formula	space group	case	functional	remark	result
vanadium on W's site beside an adatom of H in free-standing monolayer 2H-WSe2	-	-	r2SCAN+rVV10 + spin-orbit coupling	the same atoms are lower as another defect; such values missed their lab check	(-1/0) level relative to the valence band maximum 1.17 eV; (-1/0) level's depth below the conduction band minimum 0.24 eV; vacuum-referenced (0/-1) charge transition level -3.92 eV
monoclinic hafnium dioxide	-	boron incorporated on the oxygen sublattice, on the 4e site with 3 Hf + 1 O neighbours at a mean 2.19 Å	DD-RSH-CAM	-	(+1/+3) level relative to the valence band maximum 4.41 eV; (+1/+3) level's depth below the conduction band minimum 2.37 eV; (-3/-1) level relative to the valence band maximum 5.56 eV; (-3/-1) level's depth below the conduction band minimum 1.23 eV
tritantalum pentanitride	Cmcm	hydrogen interstitial	HSE06 + a hydrogenic model with r2SCAN's band mass	a lower state may be missing	(0/+1) level relative to the valence band maximum 2.27 eV; (0/+1) level's depth below the conduction band minimum 0.00 eV
vacancy on an inner site of S in free-standing monolayer TiS3	-	-	HSE	such values missed their lab check	(+1/+2) level relative to the valence band maximum -0.17 eV; (+1/+2) level's depth below the conduction band minimum 1.26 eV; vacuum-referenced (+2/+1) charge transition level -5.94 eV
rhombohedral aluminum trifluoride	-	boron interstitial	DD-RSH-CAM	a lower state may be missing; the host's gap may be too wide; this method missed its lab check	(-3/-1) level relative to the valence band maximum 14.32 eV; (-3/-1) level's depth below the conduction band minimum 1.19 eV
adatom of H on free-standing monolayer MoS2 (2H) under 2% biaxial compression	-	-	r2SCAN+rVV10	such values missed their lab check	(0/+1) level relative to the valence band maximum 0.99 eV; (0/+1) level's depth below the conduction band minimum 1.04 eV; vacuum-referenced (+1/0) charge transition level -5.11 eV; (-1/0) level relative to the valence band maximum 1.82 eV; (-1/0) level's depth below the conduction band minimum 0.21 eV; vacuum-referenced (0/-1) charge transition level -4.29 eV
disilicon dinitride oxide	Cmc2$_{1}$	nitrogen vacancy defect, net spin 0 μB at charge -1 and 1 μB at charge -2	HSE	-	(-2/-1) level relative to the valence band maximum 6.13 eV; (-2/-1) level's depth below the conduction band minimum 0.47 eV
Y on Hf's site in free-standing monolayer 1T-HfS2	-	-	rev-vdW-DF2	a shallow level, mostly set by the cell's size; depends on the cell's size; such values missed their lab check	(-1/0) level relative to the valence band maximum 0.22 eV; (-1/0) level's depth below the conduction band minimum 1.00 eV; vacuum-referenced (0/-1) charge transition level -6.30 eV
3C-carborundum	-	magnesium interstitial	DD-RSH-CAM + a hydrogenic model with r2SCAN's band mass	a lower state may be missing; this method missed its lab check	(+1/+2) level relative to the valence band maximum 2.27 eV; (+1/+2) level's depth below the conduction band minimum 0.17 eV; (0/+1) level relative to the valence band maximum 2.40 eV; (0/+1) level's depth below the conduction band minimum 0.04 eV
cubic yttrium(III) oxide	-	selenium incorporated on the oxygen sublattice	DD-RSH-CAM	the host's gap may be too wide	(+2/+4) level relative to the valence band maximum 2.17 eV; (+2/+4) level's depth below the conduction band minimum 4.91 eV; (0/+2) level relative to the valence band maximum 2.95 eV; (0/+2) level's depth below the conduction band minimum 4.13 eV
tetragonal perovskite lead titanium oxide	-	cobalt incorporated on the lead sublattice	DD-RSH-CAM	less sure for a partly filled d or f shell; this method missed its lab check	(0/+1) level relative to the valence band maximum 0.35 eV; (0/+1) level's depth below the conduction band minimum 3.53 eV; (-1/0) level relative to the valence band maximum 3.00 eV; (-1/0) level's depth below the conduction band minimum 0.88 eV
Re on W's site in free-standing monolayer WSSe (Janus 2H)	-	-	HSE	such values missed their lab check	(0/+1) level relative to the valence band maximum 1.37 eV; (0/+1) level's depth below the conduction band minimum 0.87 eV; vacuum-referenced (+1/0) charge transition level -4.44 eV
corundum (aluminium oxide)	-	phosphorus incorporated on the oxygen sublattice, net spin 1 μB at charge 0 and 0 μB at charge -1	HISS	this method missed its lab check	(-1/0) level relative to the valence band maximum 5.05 eV; (-1/0) level's depth below the conduction band minimum 4.40 eV
monoclinic zirconium oxide	-	cobalt incorporated on the zirconium sublattice, net spin 5 μB at charge 0 and 4 μB at charge -1	HISS	this method missed its lab check	(-1/0) level relative to the valence band maximum 1.47 eV; (-1/0) level's depth below the conduction band minimum 4.66 eV
beta-Si3N4	P63/m	interstitial Au, net spin 1 μB at charge -2 and 0 μB at charge -3	HISS	one charge is never the lowest (negative U); this method missed its lab check	(-3/-2) level relative to the valence band maximum 5.66 eV; (-3/-2) level's depth below the conduction band minimum 0.96 eV
beta-gallia	C2/m	mercury incorporated on the gallium sublattice, on the Ga site with 6 O neighbours at a mean 2.00 Å, net spin 2 μB at charge +1 and 1 μB at charge 0	HSE	-	(0/+1) level relative to the valence band maximum 1.13 eV; (0/+1) level's depth below the conduction band minimum 3.08 eV